Simulation summary

We ran DFT (LDA) on W₃Ge₂Si₄ (C2/m) and found that its volume per atom is 13.7 Å³ per atom.
We ran DFT-PBE on Ge substituting for Ga (site 2 of 5) in Ga5Al3N8 (P3m1) (1 in 15) (remark: doubtful) and found that its substitutional energy is 2.30 eV.
When S substituting for P in AlP (Imm2) (under +0.8% of biaxial strain in the (110) plane, 1 in 16) is calculated with DFT-PBE, the cell parameter a is 3.857 Å, the unit cell dimension b is 3.924 Å, the unit-cell edge length c is 5.550 Å, the mean distance between the dopant and its 4 nearest neighbours is 2.470 Å and the per-atom volume change ΔV/V_0 is -0.469 %.
We ran MACE-MPA-0+D3(BJ) (machine-learned potential) on a neutral S vacancy defect (next to 3 W) in ordered W₀.₅Mo₀.₅S₂ (P6̄m2) (under +2.25% of biaxial strain in the (0001) plane, 24-atom cell, from the pure elements) and found that its energy of formation is 3.59 eV.
We ran rSCAN on LaSiGeTaO₈ (I4̄m2) (remark: doubtful: it includes the strain energy of another functional's geometry) and found that its ΔH_f is -2.84 eV per atom.
When the (110) surface of MgNi2Ga (Fm-3m) (6.2 Å film) is calculated with MACE-MPA-0 (machine-learned potential), the γ_surf is 1.20 J m-2.
When the (11-20) surface of TiSiC2 (P63mc) (8.1 Å film) is calculated with PW91, the electron affinity (EA) is 3.43 eV.
We ran DFT-PBEsol on a neutral Sb vacancy in K2Sb2ZrS6 (P-3) (33-atom cell, from the pure elements) and found that its energy of formation is 2.50 eV.
When Zn substituting for Ti in B2 CoTi (Pm3̄m) (1 in 16) is calculated with PET-OMat-S (machine-learned potential), the substitutional energy is 0.10 eV.
We ran PBE+D3(BJ) on MgZnCl4 (P2/m) and found that its average interlayer spacing is 5.831 Å.
Experiment gives BN (P-6m2) a = 2.504, c = 6.674 Å (α-BN, graphite type). Experiment gives BN (cubic (cBN), F-43m) a density of 3.43 g/cm³ (293 K). We ran r²SCAN+rVV10 on BN (P6̄m2) and found that its cell parameter a is 2.500 Å, its crystallographic density D_x is 2.340 g/cm³, its average nearest-neighbor distance is 1.444 Å and its average interlayer spacing is 3.254 Å.
We ran DFT-PBEsol on the (112̄0) surface plane of CaPbS₂ (R3̄m) (4.1 Å film) and found that its γ_surf is 0.46 J m-2.
When a free-standing 2D crystal of W₂CrMoO₁₂ (Cm) (2 layers) is calculated with vdW-DF-C09 (remark: doubtful), the calculated smallest direct gap is 0.475 eV.
We ran DFT-r2SCAN on substitutional Zn in gamma-Ni (1 in 27) (remark: doubtful) and found that its total magnetic moment per cell is 17.18 μ_B.
When the (101̄0) surface plane of Ga₃Sc₂AlN₆ (P31m) (9.9 Å film) is calculated with DFT-PBE (remark: doubtful: it includes the strain energy of another functional's geometry), the γ_surf is 1.41 J m-2.
When W substituting for Ta in TaP (P6̄m2) (1 in 18) is calculated with DFT-PBE, the cell parameter a is 3.317 Å, the unit-cell edge length c is 3.326 Å, the mean distance between the dopant and its 6 nearest neighbours is 2.513 Å and the per-atom volume change ΔV/V_0 is -0.505 %.
When the (11-20) surface of MgHgTe2 (R3m) (6.9 Å film) is calculated with revTPSS, the ionisation energy is 5.30 eV.
When a neutral Cu-on-Ru antisite in RuCuAl4 (R-3m) (24-atom cell, from the pure elements) is calculated with BLYP (remark: doubtful: it includes the strain energy of another functional's geometry), the energy of formation is 0.62 eV.
We ran PET-OMat-S (machine-learned potential) on Ru substituting for Ti (site 2 of 2) in CrTi₂ZrN₄ (P1) (1 in 8) and found that its substitutional energy is 4.38 eV.
We ran DFT-PBEsol on the (010) surface plane of HfVO₄ (Cmmm) (6.6 Å film) and found that its WF is 5.06 eV.
Measurements on Cu0.8Au0.2 (alloy) find a mean surface energy of 1.16 J/m² (1123 K). When the (10-11) surface of AuCu4 (R-3m) (9.2 Å film) is calculated with vdW-DF-C09 (remark: doubtful: it includes the strain energy of another functional's geometry), the γ_surf is 1.84 J m-2.
Experiment gives bulk HfO2 (phase not stated) a band gap of 6.0 eV. We ran DFT-r2SCAN on the (001) surface plane of anatase HfO₂ (13.1 Å film) and found that its calculated electronic band gap is 4.13 eV.
We ran DFT-r2SCAN on MgCu₂ (I4₁/amd) and found that its N(E) within ~0.4 eV of E_F is 0.378 states/eV per atom.
We ran PET-MAD-S 1.6 (machine-learned potential) on the (112̄0) surface plane of wurtzite LiCl (11.8 Å film) and found that its γ_surf is 0.24 J m-2.
When Y₄PS₃ (Pm3̄m) is calculated with SevenNet-0 (machine-learned potential), the bulk modulus is 91 GPa.
We ran DFT-PBEsol on KNb₄O₅F (P4/mmm) and found that its N(E) within ~0.4 eV of E_F is 0.237 states/eV per atom.
When ordered Ni₃Ge₀.₅Si₀.₅ (P4/mmm) is calculated with DFT (LDA) (remark: doubtful), the N(E) within ~0.4 eV of E_F is 0.570 states/eV per atom.
We ran DFT-r2SCAN on a neutral W vacancy in WMoGe2Si2 (Cmmm) (36-atom cell, from the pure elements) and found that its energy of formation is 2.39 eV.
We ran DFT-r2SCAN on ZnCdSi2Bi4 (I-4) and found that its ΔH_f is 0.21 eV per atom.
We ran revPBE on the (010) surface of Pd2Zn (Pnma) (4.2 Å film) (remark: doubtful: it includes the strain energy of another functional's geometry) and found that its γ_surf is 1.14 J m-2.
When Ge substituting for Ga (site 3 of 3) in ordered In₀.₅Ga₁.₅O₃ (R3) (1 in 12) is calculated with SevenNet-0 (machine-learned potential), the substitutional energy is 1.14 eV.
When a neutral Co vacancy in spinel CoCr2O4 (Fd-3m) (28-atom cell, from the pure elements) is calculated with DFT-r2SCAN (remark: doubtful), the energy of formation is 3.05 eV.